Simulation summary

We ran RPBE + harmonic transition-state theory on rescaled r²SCAN geometries and vibrations on interstitial O diffusion in tetragonal Nb4N3 (I4/mmm, tetragonal) (resting configuration: O substituting for N, displaced N atom pushed off its site, maximum-diffusivity direction within the (001) plane, P_H2O = P_H2 = 1 bar, dilute solution assumed, no compound formed) (remark: not checked against measurements; the lowest interstitial has a host atom off its site, which may take a high barrier to reach; in the undisturbed crystal it would dissolve less, bind to vacancies more strongly and perhaps move faster; one saddle of the network is mostly a move of host atoms, with an assumed prefactor; a lower path may have been missed; reaching this path from the most stable site may cost more) and found that its log₁₀[Φ/(atoms m⁻¹ s⁻¹)] at 100 °C is -24.4, its log₁₀[Φ/(atoms m⁻¹ s⁻¹)] at 400 °C is -4.3 and its log₁₀[Φ/(atoms m⁻¹ s⁻¹)] at 800 °C is 5.1.
We ran r²SCAN with HSE06 band edges on O-site As in ordered Hf0.5Zr0.5O2 (P-1, triclinic) (ordered alloy, host site 2i (neighbors: 1 × Hf, 2 × Zr, 1 × O, ⟨d⟩ = 2.20 Å), growth limit of lowest defect formation energy, μ − μ(element) = 0 eV for As and -4.18 eV for O) (remark: an unsure finite-size correction; not checked against measurements) and found that its defect formation energy of the +7 charge state for E_F at the valence band edge is -9.74 eV and its defect formation energy of the +6 charge state for E_F at the valence band edge is -7.88 eV.
We ran r²SCAN on r²SCAN+rVV10 geometries on a surface Zn atom (bonded to 3 S, and to Cl of the adsorbate; 0.3 Å below the adsorbate-free surface's top heavy atom) beside intact adsorbed HfCl4 on bare zinc-blende ZnS(110) (coverage 0.82 per nm²) and found that its ground-state Bader charge of Zn is 0.97 e and its q_Bader(Zn) with the core hole (hole charge included) is 1.47 e.
We ran r²SCAN+rVV10 on the band of the symmetric N-H stretch of weakly hydrogen-bonded NH2 bonded to Ga (4 modes per cell) at the reacting site before the step N-H* + HfCl4 → N-HfCl3* + HCl on GaN(10-10), with one NH2 on each top Ga and one H on each top N (1.0 nm² cell) (remark: not checked against measurements) and found that its IR intensity per cell with the field normal to the surface is 0.1 km/mol.
We ran transition-state theory with Eckart tunneling on PW6B95-D3(BJ)//ωB97X-D3(BJ) on the gas-phase ligand exchange Ir(CH2CHCH2)(CO)3 + SiH3N(CH3)2 → Ir(N(CH3)2)(CO)3 + SiH3CH2CHCH2 (remark: not checked against measurements; a far lower saddle may exist) and found that its base-10 logarithm of the limiting high-pressure rate constant k_∞ in cm³ molecule⁻¹ s⁻¹ at 100 °C is -33.7, its base-10 logarithm of the limiting high-pressure rate constant k_∞ in cm³ molecule⁻¹ s⁻¹ at 200 °C is -30.2, its base-10 logarithm of the limiting high-pressure rate constant k_∞ in cm³ molecule⁻¹ s⁻¹ at 300 °C is -27.9 and its base-10 logarithm of the limiting high-pressure rate constant k_∞ in cm³ molecule⁻¹ s⁻¹ at 400 °C is -26.2.
When the reactant complex of the gas-phase protolysis Co(acac)2 + CH3CH(CH3)OH → Co(CH3CH(CH3)O)(acac) + Hacac (quartet; Hacac: acetylacetone (enol), acac: acetylacetonate) is calculated with r²SCAN-D4//ωB97X-D3(BJ) (remark: not checked against measurements), the enthalpy at 298 K with respect to the infinitely separated reactants is -27.9 kJ mol⁻¹.
When a Mn interstitial defect in orthorhombic Si2CN4 (Aea2, orthorhombic) is calculated with DD-RSH-CAM (remark: a lower state may be missing; the carriers may be the host's own; a charge may not be stable; this method missed its lab check), the lowest stable net charge is -3 e.
When a shorted capacitor of polar (Pca21) ZrO2 (001) between Ti-ended TiN(111) electrodes (8 cation planes thick, rock-salt TiN strained to fit the film, abrupt single-domain model, polarization counted from cubic fluorite, with 1/2 O removed and 1/2 N added for each outermost cation at its top interface, polarized away from the top interface) is calculated with PBEsol with a finer k-mesh on r²SCAN+rVV10 geometries (remark: not checked against measurements; includes any change in the interface's reconstruction), the energy change from the stoichiometric interface (relative to O2 and N2 at 0 K, uncorrected) is 1.97 eV per O replaced.
We ran rev-vdW-DF2 on the CO/RhAl(110) adsorption system (Al/Rh-terminated, 11.9 Al/nm² preadsorbed) (simulation cell of 1.01 nm² in the surface plane) (remark: the surface itself rearranges) and found that its sum of net atomic Bader charges over the adsorbate is -2.73 e, its work function change upon adsorption, ΔΦ is -0.11 eV and its highest unscaled harmonic adsorbate frequency ω_max is 777 1/cm.
When the third transition state in the aqueous cleavage of the Si-O bond of Si(OSiH3)(OH)F-OSiH3 (a cluster model of SiO2) by HF with HCl (3 further explicit waters, etchant at 1 mol/L, its parts already together, associative path; at this point: Si-O breaks) is calculated with B3LYP-D4/C-PCM, the Si–O distance to the leaving group is 2.234 Å and the imaginary frequency magnitude is 135 1/cm.
We ran RPBE on r²SCAN geometries on dissolved Ru in TaN (P-62m) (rich limits set by the pure elements or spontaneous vacancies, ignoring other compounds) (remark: not checked against measurements; may not be converged with the cell's size; this route is in doubt) and found that its equilibrium activation energy for diffusion by the interstitial mechanism, relative to its most stable site (Ta-rich limit) is 6.64 eV and its equilibrium activation energy for diffusion by the interstitial mechanism, relative to its most stable site (N-rich limit) is 8.60 eV.
We ran r²SCAN ΔSCF on r²SCAN+rVV10 geometries on a Cl atom (bonded to Ta, and to Al of the surface; Cl-Ta 2.72 Å, Cl-surface Al 2.31 Å) of intact adsorbed TaCl5 on amorphous Al2O3 with a surface fluorine density of 7.2 nm⁻² (adsorbed at a surface density of 0.90 × 10¹⁴ per cm²) (remark: not checked against measurements; one small patch, and a learned potential made the glass; the surface is metastable, as it has a lower form; a bond of the surface opens) and found that its core-level Cl 2p3/2 binding-energy shift relative to Cl bonded to Ta in gaseous TaCl5, a mean over 5 such atoms is -0.62 eV, its initial-state contribution to the Cl 2p3/2 XPS shift relative to Cl bonded to Ta in the isolated TaCl5 molecule, averaged over 5 such atoms is 0.08 eV and its core-hole screening (final-state) term of the Cl 2p3/2 shift relative to Cl bonded to Ta in gaseous TaCl5, a 5-atom average is -0.70 eV.
When the elementary step CH3CH2CH2* → CH3CHCH2* + H* on the Al/Cu-terminated η2-CuAl(001) surface, with cell axes ordered b < c < a is calculated with optB88-vdW//rev-vdW-DF2 (remark: not checked against measurements), the reaction energy for separately adsorbed reactants and products is 0.07 eV.
We ran LDA on r²SCAN+rVV10 geometries on Si substituting for Hf at the 180° domain wall on (010) in ferroelectric orthorhombic (Pca2_1) HfO2 (tetragonal pattern conserved, polar layers in registry, ε_biax = -2% perpendicular to the polar axis, q = 0, defect at (0, 0, 0) in fractional coordinates of the non-polar parent cell, 52 Å² of wall per defect, O remains in its cation tetrahedron during motion) (remark: not checked against measurements; the wall slides freely from some places; a well on the path isn't counted) and found that its overall migration barrier of the domain wall past the defect in the easier direction is 0.785 eV and its maximum cumulative energy rise as the domain wall passes the defect, harder direction is 0.787 eV.
When a bilayer of SnSSe (Se-Sn-S from the bottom) on SnSe2 midway between AbC AbC and AbC BcA stacking (sites lettered from the bottom, anions in capitals, strained to a common lattice) is calculated with optB86b-vdW (remark: not checked against measurements; sensitive to the choice of valence shells), the stacking energy relative to AbC AbC is 30.92 meV per unit cell and the d_int (distance between the layers' facing atomic planes) is 3.176 Å.
When Ti-site Au in amorphous Ti42Si8N50 (averaged over sites) is calculated with RPBE on r²SCAN geometries (remark: not checked against measurements; a learned potential made the glass; some hops don't start from their lowest state; only 1 site gave a value; sites were chosen for an easy hop of the host's atom), the E_bind to an adjacent Ti vacancy (> 0 for attraction) is -0.46 eV.
When a defect pair of In-site Al and In-site Mo in cubic In2O3 (charge +2, spin 1/2, on the In site with 6 O at a mean 2.18 Å and the In site with 6 O at a mean 2.19 Å, about C1 symmetry, nucleus: In with 6 O at 2.11 to 2.27 Å, 3.34 Å from the atom with the most spin) is calculated with HSE06, the indium-115 quadrupole coupling constant eQV_zz/h is 136 MHz, the asymmetry parameter η is 0.52, the site spin magnetisation (Voronoi-cell integration) is 0.010 electrons, the local s-channel spin population (PAW-sphere projection) is 0.008 electrons, the p-projected spin magnetization within the atom's PAW sphere is 0.004 electrons and the N_d↑ − N_d↓ in the atom's PAW sphere is 0.001 electrons.
When the aqueous cleavage of the Si-N bond of Si(SiH3)2(NH2)-NHSiH3 (a cluster model of silicon-rich nitride) by F⁻ (3 additional explicit water molecules, 1 M etchant, associative mechanism) is calculated with ωB97M-V/C-PCM//B3LYP-D4 (remark: this method missed its lab check; the change with temperature is unreliable; rough, as its top isn't a saddle; ωB97M-V's Si-N barriers are far below those from measured etch rates), the base-10 logarithm of the per-bond Eyring rate in s⁻¹ at 80 °C and an etchant concentration of 1 mol L⁻¹ is -0.8.
When a Ga atom (bonded to 4 O; 3.83 Å from the defect) at an O vacancy holding two H (charge +2; as one H on metal and a hydroxyl; the missing O was bonded to 2 In and 2 Ga; nearest metals Ga at 1.9 Å, Ga at 2.4 Å, In at 2.5 Å, In at 3.0 Å and In at 3.4 Å) in amorphous In-Ga-Zn oxide (In:Ga:Zn = 2:3:1) is calculated with HSE06 on r²SCAN geometries (remark: such values missed their lab check; a learned potential made the glass), the ⁷¹Ga NMR quadrupolar coupling parameter C_Q is -20.6 MHz.
When the band of the O-C stretch of CH2 bonded to C and O (mixed with the skeletal bend at CH2 bonded to C and O; rock of CH2 bonded to C and O; the lower in wavenumber of 2 such; one mode per cell) at the reacting site after the step O-HfCl3* + glycol → O-HfCl2(OCH2CH2OH)* + HCl (earlier: HfCl4 binds at O-H and loses Cl as HCl) on alpha-cristobalite SiO2 (101) surface carrying 4.9 × 10¹⁴ single silanols/cm² (lateral cell size 1.6 nm²) is calculated with PBEsol (remark: such values missed their lab check in r2SCAN+rVV10; another conformer than in r2SCAN+rVV10; the product may have lower forms), the harmonic wavenumber is 1017 1/cm.
When an ordered monolayer of the thiol C11H25NS (R-SH → RS* + H*, R = 11-aminoundecyl, H* on a surface anion) on pristine AlN(10-10) (2.59 × 10¹⁴ molecules/cm², 2 per cell) is calculated with BEEF-vdW on rev-vdW-DF2 geometries (remark: this kind of calculation missed its lab check; such changes were mostly too negative), the ΔΦ (vacuum level shift, no band bending) is -1.34 eV.
We ran optB88-vdW//rev-vdW-DF2 on CH2CH2OH adsorbed on Ir(111) precovered with hexafluoroacetylacetonate at 1.9 per nm² (1.61 nm² cell, hfac: hexafluoroacetylacetonate) (remark: the same calculation in rev-vdW-DF2 missed its lab check on clean surfaces) and found that its E_form (ref. CH4(g), H2O(g), H2(g)) is 1.04 eV.
When H_i close to the Ge(001)–SiO2 boundary (2.4 Å inside a-SiO2 from interface 2, coordinated by 1 O (q = +1) or 1 H (q = -1)) is calculated with r²SCAN (remark: one site in one model; shallow levels aren't counted; the defect moves or rebonds away from this site; its depth differs with its charge), the thermodynamically stable charge state with the Fermi level at the Ge valence band maximum is 1 e and the stable charge q with the Fermi energy at the bottom of the Ge conduction band is -1 e.
When Li on Ga's site next to N on O's site in β-Ga2O3 (C2/m) (charge +2, spin 1/2, on the Ga site with 4 O at a mean 1.84 Å and the O site with 3 Ga at a mean 1.87 Å, about C1 symmetry, nucleus: O with 4 Ga at 1.88 to 2.10 Å, 3.63 Å from the atom with the most spin) is calculated with r²SCAN on HSE06 geometries (remark: in a test radical the isotropic part was over 25% off the all-electron value), the isotropic hyperfine interaction with the oxygen-17 nucleus is -8.12 MHz and the uniaxial hyperfine constant b of the oxygen-17 nucleus (A∥ = a + 2b) is -1.34 MHz.
We ran r²SCAN on HSE06 geometries on Ga-site Hf in zinc blende GaAs (F-43m, cubic) (charge 0, spin 1/2, about D2 symmetry, nucleus: Ga with 4 As at 2.44 to 2.46 Å, 4.06 Å from the atom with the most spin, mean of 4 alike) (remark: another electronic state than HSE06's; the isotropic part lacks core polarization; in a test radical the isotropic part was over 25% off the all-electron value) and found that its A_iso(⁶⁹Ga) is 96.6 MHz and its Ga-69 dipolar hyperfine constant A_dip (A∥ = A_iso + 2A_dip) is 1.60 MHz.
We ran RPBE on r²SCAN geometries on interstitial Ta in amorphous Ta36Si14N50 (geometry-optimized from the largest cavities, site average) (remark: the same calculation in r2SCAN missed its lab check; a learned potential made the glass; an estimate, as the glass settled further at some sites; the glass settled further at some sites; other atoms move most in some hops; single hops understate the barrier to diffusion) and found that its saddle-point solution energy of the lowest-barrier hop vs. bulk Ta is 1.95 eV.
We ran PBEsol on r²SCAN geometries on Ta impurity in cubic RuSi (Pm-3m, cubic) (Δμ_i ≤ 0 and vacancy E_f ≥ 0 as the only bounds on the rich limits, no limits from other compounds) (remark: not checked against measurements; this route is in doubt) and found that its equilibrium activation energy for diffusion by the interstitial mechanism, relative to its most stable site (Ru-rich limit) is 9.46 eV and its equilibrium activation energy for diffusion by the interstitial mechanism, relative to its most stable site (Si-rich limit) is 9.28 eV.
When the reaction MoCl5* → MoCl4* + Cl* on Si-terminated Mo3Si(110) precovered with 7.4 Cl per nm² (1.35 nm² cell) is calculated with harmonic transition-state theory on rev-vdW-DF2 (remark: this method missed its lab check on clean surfaces' barriers; the layer rearranges into a higher form than its reference, and a lower one may exist; may be too fast, as any rise to the separated fragments isn't counted), the lg(k_fwd/s⁻¹) at 200 °C is 1.7, the lg(k_fwd/s⁻¹) at 300 °C is 3.1, the lg(k_fwd/s⁻¹) at 400 °C is 4.0 and the log10 of the reactive sticking probability at 300 °C, assuming no blocking by the layer is -7.2.
We ran HSE06 on r²SCAN+rVV10 geometries on a Pca2_1 ZrO2 (100) slab in vacuum (6 cation layers) (P ∥ c, 1 × (O → 2 F) per face, 26 Å² cell) (remark: not checked against measurements; the bare film is only metastable) and found that its reaction energy relative to the bare film per O replaced by 2 F, consuming HF and releasing H2O (negative if favorable) is -2.407 eV and its IE shift vs. bare film (from bulk E_v, avg. of both faces) is 0.44 eV.
We ran r²SCAN on monoclinic Ni3Sn4 (C2/m, monoclinic) (Ni3Sn4 prototype, axes b < c < a, β = 105°, pulled along [001] with the remaining stresses relaxed to zero) and found that its tensile modulus at low strain is 145 GPa.
We ran B3LYP-D4/C-PCM on the second transition state in the aqueous cleavage of the Si-C bond of Si(OH)F2-CH3 (a cluster model of a low-k organosilicate) by water (helped by ethylenediamine) (3 further explicit waters, etchant at 1 mol/L, associative path; at this point: Si-C breaks and H transfer) and found that its Si–C distance to the leaving group is 2.114 Å and its imaginary frequency magnitude is 896 1/cm.
We ran LC-ωPBE-D3(BJ)/SMD//B3LYP-D4 with no outer waters and a literature proton hydration energy on the [Cu(C3H4N2)3(H2O)2]²⁺/[Cu(C3H4N2)3]⁺ + 2 H2O couple in water (ligand, in any protonation state: imidazole) (remark: the same calculation in ωB97M-V/SMD missed its lab check; the method's mean absolute error on like measurements is 0.44 V) and found that its standard-state reduction potential referenced to SHE is 0.50 V.